Relaxed structures from a DFT study of Zr(CH3CH(CH2)CH3)Br3 adsorbed on Al-terminated D023-ZrAl3(110)

They can include metastable forms and reference structures, such as a clean host or a free molecule. Learned potentials proposed many of the starting structures, and made any amorphous part.

A slab (Al66Br3C4H9Zr19), relaxed in rev-vdW-DF2 with the first 48 atoms held:
101
Lattice="12.1265 0 0 -0.2084 12.1247 0 0 0 27.5" pbc="T T F"
Al 6.063 0 6
Al 0.993 1.01 6
Al 8.05 2.021 6
Al 2.979 3.031 6
Al 10.036 4.042 6
Al 4.966 5.052 6
Al -0.104 6.062 6
Al 6.952 7.073 6
Al 1.882 8.083 6
Al 8.938 9.094 6
Al 3.869 10.104 6
Al 10.925 11.114 6
Al 3.529 0.505 7.417
Zr 10.662 1.439 7.417
Zr 5.437 2.602 7.417
Al 0.444 3.537 7.417
Al 7.502 4.546 7.417
Zr 2.508 5.481 7.417
Zr 9.41 6.644 7.417
Al 4.416 7.579 7.417
Al 11.474 8.588 7.417
Zr 6.481 9.523 7.417
Zr 1.256 10.685 7.417
Al 8.389 11.62 7.417
Al 6.063 0 8.834
Al 0.993 1.01 8.834
Al 8.05 2.021 8.834
Al 2.979 3.031 8.834
Al 10.036 4.042 8.834
Al 4.966 5.052 8.834
Al -0.104 6.062 8.834
Al 6.952 7.073 8.834
Al 1.882 8.083 8.834
Al 8.938 9.094 8.834
Al 3.869 10.104 8.834
Al 10.925 11.114 8.834
Zr 3.451 0.581 10.25
Al 10.584 1.516 10.25
Al 5.515 2.525 10.25
Zr 0.522 3.46 10.25
Zr 7.423 4.623 10.25
Al 2.43 5.558 10.25
Al 9.488 6.567 10.25
Zr 4.495 7.502 10.25
Zr 11.396 8.665 10.25
Al 6.403 9.599 10.25
Al 1.334 10.608 10.25
Zr 8.467 11.543 10.25
Al 8.052 2.024 11.589
Al 10.032 4.038 11.599
Al -0.098 6.059 11.559
Al 1.886 8.089 11.579
Al 3.865 10.102 11.583
Al 5.86 12.117 11.557
Al 0.998 1.021 11.697
Al 2.986 3.035 11.678
Al 4.989 5.067 11.721
Al 6.936 7.049 11.722
Al 8.932 9.085 11.679
Al 10.9 11.098 11.733
Zr 5.465 2.578 13.034
Zr 2.508 5.504 13.037
Zr 9.434 6.62 13.033
Zr 6.46 9.522 13.039
Zr 1.257 10.681 13.044
Zr 10.651 1.454 13.122
Al 3.464 0.568 13.387
Al 0.526 3.488 13.365
Al 7.481 4.567 13.42
Al 4.49 7.505 13.427
Al 11.389 8.687 13.413
Al 8.453 11.535 13.373
Al -0.078 6.104 14.191
Al 1.876 8.102 14.229
Al 3.847 10.099 14.235
Al 5.822 12.094 14.193
Al 7.998 1.971 14.316
Al 10.071 4.095 14.346
Al 3.023 3.057 14.447
Al 1.034 0.978 14.533
Al 5 5.048 14.544
Al 6.956 7.032 14.545
Al 8.903 9.044 14.451
Al 10.941 11.124 14.725
Zr 10.557 1.513 16.127
H 11.446 8.566 16.301
Br 8.032 1.294 16.905
Br 10.376 4.08 16.918
H 9.606 10.648 16.937
C 10.571 11.183 16.854
Br 0.952 1.582 17.047
H 0.536 10.619 17.099
C 11.466 8.853 17.364
C 11.687 10.355 17.551
H 10.392 12.043 17.563
H 0.143 8.278 17.85
H 10.507 8.541 17.814
C 11.756 10.681 19.049
H -0.161 11.747 19.22
H 0.423 10.097 19.54
H 10.8 10.434 19.541

A slab (Al66Br3C4H9Zr19), relaxed in rev-vdW-DF2 with the first 48 atoms held:
101
Lattice="12.1265 0 0 -0.2084 12.1247 0 0 0 27.5" pbc="T T F"
Al 6.063 0 6
Al 0.993 1.01 6
Al 8.05 2.021 6
Al 2.979 3.031 6
Al 10.036 4.042 6
Al 4.966 5.052 6
Al -0.104 6.062 6
Al 6.952 7.073 6
Al 1.882 8.083 6
Al 8.938 9.094 6
Al 3.869 10.104 6
Al 10.925 11.114 6
Al 3.529 0.505 7.417
Zr 10.662 1.439 7.417
Zr 5.437 2.602 7.417
Al 0.444 3.537 7.417
Al 7.502 4.546 7.417
Zr 2.508 5.481 7.417
Zr 9.41 6.644 7.417
Al 4.416 7.579 7.417
Al 11.474 8.588 7.417
Zr 6.481 9.523 7.417
Zr 1.256 10.685 7.417
Al 8.389 11.62 7.417
Al 6.063 0 8.834
Al 0.993 1.01 8.834
Al 8.05 2.021 8.834
Al 2.979 3.031 8.834
Al 10.036 4.042 8.834
Al 4.966 5.052 8.834
Al -0.104 6.062 8.834
Al 6.952 7.073 8.834
Al 1.882 8.083 8.834
Al 8.938 9.094 8.834
Al 3.869 10.104 8.834
Al 10.925 11.114 8.834
Zr 3.451 0.581 10.25
Al 10.584 1.516 10.25
Al 5.515 2.525 10.25
Zr 0.522 3.46 10.25
Zr 7.423 4.623 10.25
Al 2.43 5.558 10.25
Al 9.488 6.567 10.25
Zr 4.495 7.502 10.25
Zr 11.396 8.665 10.25
Al 6.403 9.599 10.25
Al 1.334 10.608 10.25
Zr 8.467 11.543 10.25
Al 8.045 2.024 11.555
Al 10.037 4.045 11.641
Al -0.104 6.059 11.584
Al 1.878 8.09 11.56
Al 3.872 10.108 11.58
Al 5.852 12.121 11.58
Al 1.003 1.033 11.717
Al 2.955 3.015 11.718
Al 4.961 5.048 11.672
Al 6.946 7.058 11.7
Al 8.957 9.104 11.71
Al 10.927 11.122 11.683
Zr 10.632 1.466 13.045
Zr 5.437 2.584 13.035
Zr 2.487 5.503 13.032
Zr 6.475 9.531 13.04
Zr 1.277 10.685 13.037
Zr 9.434 6.629 13.114
Al 7.438 4.594 13.346
Al 3.459 0.575 13.42
Al 0.453 3.52 13.416
Al 4.491 7.51 13.395
Al 11.416 8.676 13.373
Al 8.463 11.539 13.412
Al 8.013 1.979 14.18
Al 1.92 8.114 14.195
Al 3.885 10.107 14.233
Al 5.852 12.109 14.233
Al -0.036 6.106 14.31
Al 4.933 5.022 14.44
Al 0.996 1.044 14.527
Al 2.944 3.035 14.537
Al 9.997 3.998 14.475
Al 6.939 7.108 14.542
Al 10.954 11.154 14.46
Al 8.901 9.095 14.591
Zr 9.578 6.379 16.109
H 10.308 1.944 16.316
H 8.508 3.766 16.644
C 9.597 3.963 16.644
H 0.223 3.35 16.689
Br -0.024 6.44 16.919
Br 7.025 6.322 17.004
C 10.316 2.681 17.143
Br 9.468 8.955 17.062
C 11.772 2.924 17.524
H 9.752 4.68 17.503
H 0.125 1.977 17.819
H 8.501 1.818 18.008
C 9.534 2.057 18.305
H 11.851 3.621 18.375
H 10.015 1.125 18.64
H 9.49 2.745 19.165

A slab (Al66Br3C4H9Zr19), relaxed in rev-vdW-DF2 with the first 48 atoms held:
101
Lattice="12.1265 0 0 -0.2084 12.1247 0 0 0 27.5" pbc="T T F"
Al 6.063 0 6
Al 0.993 1.01 6
Al 8.05 2.021 6
Al 2.979 3.031 6
Al 10.036 4.042 6
Al 4.966 5.052 6
Al -0.104 6.062 6
Al 6.952 7.073 6
Al 1.882 8.083 6
Al 8.938 9.094 6
Al 3.869 10.104 6
Al 10.925 11.114 6
Al 3.529 0.505 7.417
Zr 10.662 1.439 7.417
Zr 5.437 2.602 7.417
Al 0.444 3.537 7.417
Al 7.502 4.546 7.417
Zr 2.508 5.481 7.417
Zr 9.41 6.644 7.417
Al 4.416 7.579 7.417
Al 11.474 8.588 7.417
Zr 6.481 9.523 7.417
Zr 1.256 10.685 7.417
Al 8.389 11.62 7.417
Al 6.063 0 8.834
Al 0.993 1.01 8.834
Al 8.05 2.021 8.834
Al 2.979 3.031 8.834
Al 10.036 4.042 8.834
Al 4.966 5.052 8.834
Al -0.104 6.062 8.834
Al 6.952 7.073 8.834
Al 1.882 8.083 8.834
Al 8.938 9.094 8.834
Al 3.869 10.104 8.834
Al 10.925 11.114 8.834
Zr 3.451 0.581 10.25
Al 10.584 1.516 10.25
Al 5.515 2.525 10.25
Zr 0.522 3.46 10.25
Zr 7.423 4.623 10.25
Al 2.43 5.558 10.25
Al 9.488 6.567 10.25
Zr 4.495 7.502 10.25
Zr 11.396 8.665 10.25
Al 6.403 9.599 10.25
Al 1.334 10.608 10.25
Zr 8.467 11.543 10.25
Al 6.078 0.004 11.618
Al 8.054 2.028 11.562
Al 10.039 4.037 11.588
Al 12.021 6.058 11.586
Al 1.873 8.082 11.555
Al 3.863 10.098 11.606
Al 1.004 1.019 11.71
Al 2.981 3.028 11.694
Al 4.983 5.059 11.702
Al 6.94 7.062 11.717
Al 8.948 9.105 11.717
Al 10.921 11.099 11.703
Zr 5.455 2.595 13.042
Zr 2.516 5.464 13.049
Zr 9.424 6.624 13.042
Zr 6.464 9.533 13.035
Zr 1.26 10.68 13.048
Zr 10.692 1.422 13.067
Al 3.508 0.527 13.206
Al 0.537 3.441 13.443
Al 7.443 4.61 13.415
Al 4.475 7.521 13.407
Al 11.406 8.639 13.402
Al 8.437 11.562 13.394
Al 8.082 2.039 14.2
Al 10.054 4.033 14.24
Al -0.099 6.043 14.239
Al 1.862 8.055 14.188
Al 3.882 10.063 14.33
Al 5.88 12.106 14.371
Al 4.992 5.081 14.512
Al 6.949 7.077 14.527
Al 8.928 9.095 14.524
Al 10.88 11.069 14.493
Al 3.015 3.087 14.597
Al 0.998 0.983 14.717
Zr 3.459 0.582 16.036
H 11.17 1.212 16.531
H 0.433 3.313 16.631
Br 6.095 0.367 16.888
C 1.091 0.565 16.87
Br 3.192 10.123 16.867
H 0.673 11.608 16.918
Br 3.585 2.977 17.206
C 11.938 1.327 17.323
C 0.027 2.824 17.532
H 1.829 0.761 17.689
H 11.197 3.312 17.777
H 0.729 3.015 18.358
H 10.935 11.731 18.416
C 11.369 0.67 18.586
H 10.438 1.17 18.898
H 12.088 0.736 19.419

A slab (Al66Br3C4H9Zr19), relaxed in rev-vdW-DF2 with the first 48 atoms held:
101
Lattice="12.1265 0 0 -0.2084 12.1247 0 0 0 27.5" pbc="T T F"
Al 6.063 0 6
Al 0.993 1.01 6
Al 8.05 2.021 6
Al 2.979 3.031 6
Al 10.036 4.042 6
Al 4.966 5.052 6
Al -0.104 6.062 6
Al 6.952 7.073 6
Al 1.882 8.083 6
Al 8.938 9.094 6
Al 3.869 10.104 6
Al 10.925 11.114 6
Al 3.529 0.505 7.417
Zr 10.662 1.439 7.417
Zr 5.437 2.602 7.417
Al 0.444 3.537 7.417
Al 7.502 4.546 7.417
Zr 2.508 5.481 7.417
Zr 9.41 6.644 7.417
Al 4.416 7.579 7.417
Al 11.474 8.588 7.417
Zr 6.481 9.523 7.417
Zr 1.256 10.685 7.417
Al 8.389 11.62 7.417
Al 6.063 0 8.834
Al 0.993 1.01 8.834
Al 8.05 2.021 8.834
Al 2.979 3.031 8.834
Al 10.036 4.042 8.834
Al 4.966 5.052 8.834
Al -0.104 6.062 8.834
Al 6.952 7.073 8.834
Al 1.882 8.083 8.834
Al 8.938 9.094 8.834
Al 3.869 10.104 8.834
Al 10.925 11.114 8.834
Zr 3.451 0.581 10.25
Al 10.584 1.516 10.25
Al 5.515 2.525 10.25
Zr 0.522 3.46 10.25
Zr 7.423 4.623 10.25
Al 2.43 5.558 10.25
Al 9.488 6.567 10.25
Zr 4.495 7.502 10.25
Zr 11.396 8.665 10.25
Al 6.403 9.599 10.25
Al 1.334 10.608 10.25
Zr 8.467 11.543 10.25
Al 6.06 0.006 11.564
Al 8.055 2.024 11.58
Al 10.034 4.038 11.581
Al 12.015 6.069 11.557
Al 1.886 8.085 11.588
Al 3.865 10.1 11.605
Al 1.006 1.015 11.696
Al 2.983 3.037 11.678
Al 4.98 5.076 11.72
Al 6.927 7.057 11.722
Al 8.928 9.087 11.677
Al 10.911 11.089 11.729
Zr 10.658 1.442 13.04
Zr 5.46 2.604 13.037
Zr 2.483 5.507 13.034
Zr 9.409 6.621 13.037
Zr 6.453 9.549 13.038
Zr 1.275 10.671 13.119
Al 3.482 0.585 13.36
Al 0.508 3.472 13.39
Al 7.425 4.62 13.428
Al 4.434 7.562 13.42
Al 11.39 8.645 13.358
Al 8.488 11.538 13.422
Al 6.102 0.029 14.202
Al 8.066 2.018 14.231
Al 10.03 4.021 14.232
Al 11.99 6.026 14.193
Al 1.832 8.027 14.319
Al 3.005 3.073 14.447
Al 8.889 9.052 14.442
Al 3.911 10.146 14.363
Al 0.968 1.049 14.531
Al 4.96 5.088 14.544
Al 6.91 7.076 14.546
Al 10.94 11.145 14.677
Zr 1.274 10.563 16.132
H 8.912 11.277 16.515
H 10.501 1.227 16.837
H 10.811 9.523 16.79
C 10.97 10.616 16.77
Br 1.223 8.013 16.905
Br 3.865 10.443 16.923
Br 1.564 0.96 17.046
C 9.681 11.304 17.313
H 11.722 10.811 17.589
C 10.115 0.643 17.687
H 9.168 1.103 18.011
H 8.9 9.469 18.214
H 10.836 0.73 18.516
C 9.122 10.509 18.498
H 8.193 10.966 18.871
H 9.848 10.486 19.328

A slab (Al66Br3C4H9Zr19), relaxed in rev-vdW-DF2 with the first 48 atoms held:
101
Lattice="12.1265 0 0 -0.2084 12.1247 0 0 0 27.5" pbc="T T F"
Al 6.063 0 6
Al 0.993 1.01 6
Al 8.05 2.021 6
Al 2.979 3.031 6
Al 10.036 4.042 6
Al 4.966 5.052 6
Al -0.104 6.062 6
Al 6.952 7.073 6
Al 1.882 8.083 6
Al 8.938 9.094 6
Al 3.869 10.104 6
Al 10.925 11.114 6
Al 3.529 0.505 7.417
Zr 10.662 1.439 7.417
Zr 5.437 2.602 7.417
Al 0.444 3.537 7.417
Al 7.502 4.546 7.417
Zr 2.508 5.481 7.417
Zr 9.41 6.644 7.417
Al 4.416 7.579 7.417
Al 11.474 8.588 7.417
Zr 6.481 9.523 7.417
Zr 1.256 10.685 7.417
Al 8.389 11.62 7.417
Al 6.063 0 8.834
Al 0.993 1.01 8.834
Al 8.05 2.021 8.834
Al 2.979 3.031 8.834
Al 10.036 4.042 8.834
Al 4.966 5.052 8.834
Al -0.104 6.062 8.834
Al 6.952 7.073 8.834
Al 1.882 8.083 8.834
Al 8.938 9.094 8.834
Al 3.869 10.104 8.834
Al 10.925 11.114 8.834
Zr 3.451 0.581 10.25
Al 10.584 1.516 10.25
Al 5.515 2.525 10.25
Zr 0.522 3.46 10.25
Zr 7.423 4.623 10.25
Al 2.43 5.558 10.25
Al 9.488 6.567 10.25
Zr 4.495 7.502 10.25
Zr 11.396 8.665 10.25
Al 6.403 9.599 10.25
Al 1.334 10.608 10.25
Zr 8.467 11.543 10.25
Al 8.045 2.024 11.555
Al 10.037 4.045 11.641
Al -0.104 6.059 11.583
Al 1.878 8.091 11.56
Al 3.872 10.108 11.58
Al 5.853 12.121 11.58
Al 1.003 1.033 11.717
Al 2.955 3.015 11.718
Al 4.961 5.048 11.672
Al 6.946 7.057 11.7
Al 8.957 9.104 11.711
Al 10.927 11.122 11.683
Zr 10.632 1.466 13.045
Zr 5.438 2.584 13.035
Zr 2.487 5.503 13.032
Zr 6.475 9.53 13.04
Zr 1.277 10.685 13.037
Zr 9.435 6.629 13.114
Al 7.438 4.594 13.346
Al 3.459 0.575 13.419
Al 0.453 3.52 13.416
Al 4.491 7.51 13.396
Al 11.416 8.676 13.373
Al 8.463 11.539 13.412
Al 8.014 1.979 14.18
Al 1.921 8.114 14.195
Al 3.885 10.107 14.233
Al 5.852 12.109 14.233
Al -0.036 6.106 14.309
Al 4.933 5.022 14.44
Al 0.996 1.043 14.527
Al 2.945 3.034 14.536
Al 9.998 3.998 14.474
Al 6.939 7.108 14.542
Al 10.954 11.154 14.46
Al 8.901 9.094 14.592
Zr 9.579 6.379 16.109
H 10.331 1.949 16.309
H 8.516 3.757 16.645
C 9.603 3.961 16.643
H 0.235 3.369 16.689
Br -0.025 6.447 16.918
Br 7.026 6.315 17.003
C 10.332 2.683 17.139
Br 9.463 8.956 17.062
C 11.786 2.937 17.523
H 9.754 4.679 17.503
H 0.145 1.994 17.817
H 8.524 1.799 17.997
C 9.555 2.048 18.297
H 11.858 3.634 18.374
H 10.045 1.12 18.63
H 9.501 2.733 19.16
